crystal  symmetry  system  functional  remark  result
hexagonal TiC (titanium carbide)  P6_3/mmc, no. 194  4 GPa  r²SCAN  -  density of states within about 0.2 eV of the Fermi level 0.235 states/eV per atom; mean Fermi velocity 4.464 10⁵ m/s
Fe2CoPt3  P2/m  -  optPBE-vdW  -  density of states within about 0.2 eV of the Fermi level 0.894 states/eV per atom; spin polarisation near the Fermi level -57.47 %; largest spin moment on one atom 2.958 μB
rhombohedral FeIr4Si2  R-3m, no. 166  -  LDA  -  density of states within about 0.2 eV of the Fermi level 0.591 states/eV per atom; spin polarisation near the Fermi level -26.18 %; largest spin moment on one atom 2.570 μB
orthorhombic BCZr2  Cmcm, no. 63  cell parameters taken from Zr2BN  rev-vdW-DF2  -  density of states within about 0.2 eV of the Fermi level 0.353 states/eV per atom
TiNb2Si2  P4/mbm  -2.25% biaxial strain in the (001) plane, other dimensions held  LDA  -  density of states within about 0.2 eV of the Fermi level 0.276 states/eV per atom
tetragonal BaCaPd2Si2  P4mm, no. 99  -  HSE  -  density of states within about 0.2 eV of the Fermi level 0.505 states/eV per atom
orthorhombic FeNi4Ru  Pmmm, no. 47  -  MS-PBEl  -  density of states within about 0.2 eV of the Fermi level 0.897 states/eV per atom; spin polarisation near the Fermi level -8.11 %; largest spin moment on one atom 2.951 μB
hexagonal AlCoMg2  P6_3/mmc, no. 194  -  GGA-PBEsol  -  density of states within about 0.2 eV of the Fermi level 0.768 states/eV per atom; shear modulus (Hill average) 37.36 GPa; Young's modulus (Hill average) 96.54 GPa; elastic constant C11 138.5 GPa; elastic constant C12 72.68 GPa; elastic constant C13 52.64 GPa
hexagonal ordered Zr3Ga0.5Al0.5  P-6m2, no. 187  -  HSEsol  -  density of states within about 0.2 eV of the Fermi level 0.603 states/eV per atom
tetragonal BiSbTa2Ti2  I4mm, no. 107  -  GGA-PBEsol  -  density of states within about 0.2 eV of the Fermi level 0.657 states/eV per atom
cubic CoF6Rb2  Fm-3m, no. 225  uniaxial strain ∥ [001]: -2.4%  AM05  -  density of states within about 0.2 eV of the Fermi level 0.899 states/eV per atom; spin polarisation near the Fermi level -100 %; largest spin moment on one atom 0.818 μB
rhombohedral Co2Ge4Pt  R-3m, no. 166  -  HSE  -  density of states within about 0.2 eV of the Fermi level 0.340 states/eV per atom
tetragonal Ga2MgSc4Zn  P4/mmm, no. 123  -  r²SCAN  -  density of states within about 0.2 eV of the Fermi level 0.653 states/eV per atom
hexagonal B4C4La  P-6m2, no. 187  (0001) biaxial strain, ε = -1.2%  MS2  -  density of states within about 0.2 eV of the Fermi level 0.404 states/eV per atom; energy relative to the unstrained cell 7.320 meV/atom; mean in-plane stress, positive in tension -7.042 GPa
tetragonal ErGa4Ti2  I4/mmm, no. 139  (001) biaxial strain, ε = +0.5%  GGA-PBEsol  doubtful  density of states within about 0.2 eV of the Fermi level 1.635 states/eV per atom; spin polarisation near the Fermi level -49.89 %; energy relative to the unstrained cell 1.454 meV/atom
tetragonal PY2  P4/nmm, no. 129  -  GGA-PBEsol  -  density of states within about 0.2 eV of the Fermi level 0.725 states/eV per atom; shear modulus (Hill average) 53.79 GPa; Young's modulus (Hill average) 131.6 GPa; elastic constant C11 136.6 GPa; elastic constant C12 48.28 GPa; elastic constant C13 38.91 GPa
rhombohedral Cu2Pd3  R-3m, no. 166  -  GGA-PBEsol  -  density of states within about 0.2 eV of the Fermi level 1.008 states/eV per atom
hexagonal Lu3Si2Zn4  P-62m, no. 189  -  AM05  -  density of states within about 0.2 eV of the Fermi level 0.341 states/eV per atom
cubic In2Lu6O  Fm-3m, no. 225  -  r2SCAN-L  -  density of states within about 0.2 eV of the Fermi level 0.916 states/eV per atom
cubic AlCoNbRu  F-43m, no. 216  -  AM05+SOC  -  density of states within about 0.2 eV of the Fermi level 0.610 states/eV per atom; largest spin moment on one atom 0.822 μB; largest orbital moment on one atom, in size 0.027 μB
tetragonal AuIn2Ti3  P4/mmm, no. 123  (001) biaxial strain, ε = +3%  optB88-vdW  -  density of states within about 0.2 eV of the Fermi level 0.948 states/eV per atom
orthorhombic MoTi2Zn2Zr  Cmmm, no. 65  uniaxial strain ∥ [001]: -1.5%  r²SCAN  -  density of states within about 0.2 eV of the Fermi level 0.848 states/eV per atom; energy relative to the unstrained cell 1.157 meV/atom; uniaxial stress, positive in tension -1.538 GPa
orthorhombic ordered W1.5Mo0.5Si  Fmm2, no. 42  -  GGA-PBEsol  -  density of states within about 0.2 eV of the Fermi level 0.610 states/eV per atom
tetragonal Mo4Ti3  I4/mmm, no. 139  (001) biaxial strain, ε = -1.6%  HSE  -  density of states within about 0.2 eV of the Fermi level 0.753 states/eV per atom; energy relative to the unstrained cell 9.169 meV/atom; mean in-plane stress, positive in tension -6.253 GPa